Task: estimate the MACE-MPA-0 (machine-learned potential) result for NaLa2FeO6 in R-3.
Answer: volume 13 Å³/atom

Q: What does DFT (LDA) give for NaGaSiO4 in I-4?
A: The volume is 13 Å³/atom.

Task: estimate the HSE12 result for Sc4InAl in P-6m2.
Answer: volume 22 Å³/atom

Q: What does r²SCAN+SOC give for TiTaRuAl in Pmmm?
A: The volume is 15 Å³/atom.

Task: estimate the DFT (PBEsol) result for SrWS₄ in I4₁/a.
Answer: volume 25 Å³/atom

Q: What does vdW-DF3-opt2 give for SrLaAu₂P₂ in P3̄m1?
A: The volume is 23 Å³/atom.

Q: What does DFT (r2SCAN) give for B3 BeSe ((001) biaxial strain, ε = +1.5%)?
A: The volume is 18 Å³/atom.

Q: What does hybrid DFT (HSE06) give for Zr₆CN₅ in R32?
A: The volume is 12 Å³/atom.